When a Ga atom (neighbours O at 1.83, 1.83, 1.92 and 2.02 Å; nearest metal Zn at 2.89 Å; 2.49 Å from the defect) at an O vacancy (charge +2; the missing O was bonded to 1 In and 3 Ga; nearest metals Ga at 2.2 Å, In at 2.3 Å, Ga at 2.5 Å, Ga at 2.6 Å and Ga at 3.0 Å) in a-InGaZnO (In:Ga:Zn = 1:3:2) is calculated with LAK on r²SCAN geometries (remark: such values missed their lab check; a learned potential made the glass; the sign means little, as η is near 1), the ⁷¹Ga C_Q is 31.1 MHz and the asymmetry parameter of the nuclear quadrupole interaction is 0.95. We ran r²SCAN with semicore states on a Ga atom (bonded to 4 O at 1.85 to 1.90 Å) in amorphous In-Ga oxide (In:Ga = 1:1) (defect-free, quenched sample 1) (remark: such values missed their lab check; a learned potential made the glass) and found that its ⁷¹Ga C_Q is -16.7 MHz. We ran HSE06 on r²SCAN geometries on a Ga atom (bonded to 4 O; 3.76 Å from the defect) at an O vacancy (charge 0; the missing O was bonded to 2 Ga and 1 Zn; nearest metals Ga at 1.4 Å, Zn at 1.8 Å, Ga at 2.1 Å, Ga at 3.3 Å and Zn at 3.3 Å) in amorphous Ga-Zn oxide (Ga:Zn = 1:1) (remark: such values missed their lab check; a learned potential made the glass) and found that its ⁷¹Ga C_Q is 14.7 MHz. When a Ga atom (bonded to 4 O; 3.27 Å from the defect) at an O vacancy holding one H (charge +1; as H on metal; the missing O was bonded to 3 In and 1 Zn; nearest metals Zn at 1.8 Å, In at 2.2 Å, In at 2.3 Å, In at 2.5 Å and Zn at 3.0 Å) in a-InGaZnO4 is calculated with r2SCAN (remark: such values missed their lab check; a learned potential made the glass), the ⁷¹Ga C_Q is -19.7 MHz and the asymmetry parameter of the nuclear quadrupole interaction is 0.32. When a Ga atom (bonded to 5 O; 3.89 Å from the defect) at an O vacancy (charge 0; the missing O was bonded to 3 Ga; nearest metals Ga at 1.2 Å, Ga at 1.9 Å, Ga at 2.5 Å, Ga at 3.3 Å and Ga at 3.4 Å) in a-Ga2O3 is calculated with r2SCAN (remark: such values missed their lab check; a learned potential made the glass; includes a lasting rearrangement of the glass), the ⁷¹Ga C_Q is -9.2 MHz and the asymmetry parameter of the nuclear quadrupole interaction is 0.60. When a Ga atom (bonded to 5 O; 3.11 Å from the defect) at an O vacancy holding two H (charge 0; as two H on metals; the missing O was bonded to 1 In and 2 Ga; nearest metals Ga at 1.8 Å, In at 2.1 Å, Ga at 2.5 Å, Zn at 3.3 Å and Ga at 3.4 Å) in amorphous In-Ga-Zn oxide (In:Ga:Zn = 2:3:1) is calculated with LAK on r²SCAN geometries (remark: such values missed their lab check; a learned potential made the glass), the ⁷¹Ga C_Q is -21.5 MHz. When a Ga atom (bonded to 5 O at 1.87 to 2.08 Å) in a-InGaZnO (In:Ga:Zn = 2:2:1) (melt-quench model no. 5, without defects) is calculated with r²SCAN with semicore states (remark: such values missed their lab check; a learned potential made the glass), the ⁷¹Ga C_Q is -28.2 MHz. When a Ga atom (bonded to 4 O; 1.99 Å from the defect) at an O vacancy (charge +2; the missing O was bonded to 2 In and 1 Ga; nearest metals Ga at 2.0 Å, In at 2.0 Å, In at 2.9 Å, In at 3.4 Å and Ga at 3.5 Å) in amorphous In-Ga-Zn oxide (In:Ga:Zn = 1:2:1) is calculated with HSE06 on r²SCAN geometries (remark: such values missed their lab check; a learned potential made the glass; includes a lasting rearrangement of the glass), the ⁷¹Ga C_Q is -7.5 MHz. When a Ga atom (bonded to 4 O; 3.72 Å from the defect) at interstitial H (charge +1; as a hydroxyl; nearest metals Zn at 2.3 Å, Zn at 2.4 Å, In at 2.7 Å, In at 2.8 Å and Ga at 2.9 Å) in amorphous In-Ga-Zn oxide (In:Ga:Zn = 4:2:3) is calculated with HSE06 on r²SCAN geometries (remark: such values missed their lab check; a learned potential made the glass; the structure isn't a minimum in HSE06; includes a lasting rearrangement of the glass), the ⁷¹Ga C_Q is -9.9 MHz. When a Ga atom (bonded to 4 O; 3.67 Å from the defect) at an O vacancy holding one H (charge -1; as H on metal; the missing O was bonded to 4 In; nearest metals In at 2.0 Å, In at 2.1 Å, In at 2.2 Å, In at 2.8 Å and Ga at 3.3 Å) in amorphous In-Ga mixed oxide with a molar In-to-Ga ratio of 1:2 is calculated with HSE06 on r²SCAN geometries (remark: such values missed their lab check; a learned potential made the glass; metals trap two of the electrons, and in HSE06 such forms are almost never as stable as charge +1), the ⁷¹Ga C_Q is 21.9 MHz. When a Ga atom (with a share of the trapped electrons; neighbours O at 1.84, 1.87 and 1.87 Å; nearest metal Ga at 2.44 Å; 1.49 Å from the defect) at an O vacancy (charge 0; the missing O was bonded to 3 Ga; nearest metals Ga at 1.5 Å, Ga at 1.6 Å, Ga at 2.2 Å, Ga at 3.4 Å and Ga at 3.7 Å) in amorphous Ga-Zn mixed oxide with a molar Ga-to-Zn ratio of 5:1 is calculated with r2SCAN (remark: such values missed their lab check; a learned potential made the glass), the ⁷¹Ga C_Q is 13.4 MHz and the asymmetry parameter of the nuclear quadrupole interaction is 0.55. When a Ga atom (bonded to 4 O; 3.74 Å from the defect) at interstitial H (charge -1; as a hydroxyl; nearest metals Ga at 2.6 Å, In at 2.7 Å, In at 2.8 Å, In at 2.9 Å and Zn at 2.9 Å) in a-InGaZnO (In:Ga:Zn = 1:4:1) is calculated with r2SCAN (remark: such values missed their lab check; a learned potential made the glass; metals trap two of the electrons, and in HSE06 such forms are almost never as stable as charge +1; includes a lasting rearrangement of the glass; the sign means little, as η is near 1), the ⁷¹Ga C_Q is -14.7 MHz and the asymmetry parameter of the nuclear quadrupole interaction is 0.96. We ran r2SCAN on a Ga atom (bonded to 5 O; 3.90 Å from the defect) at an O vacancy (charge +2; the missing O was bonded to 3 In; nearest metals In at 2.3 Å, In at 2.4 Å, In at 2.5 Å, In at 2.8 Å and Ga at 3.7 Å) in amorphous In-Ga oxide (In:Ga = 3:1) (remark: such values missed their lab check; a learned potential made the glass; the sign means little, as η is near 1) and found that its ⁷¹Ga C_Q is 27.7 MHz and its asymmetry parameter of the nuclear quadrupole interaction is 0.97.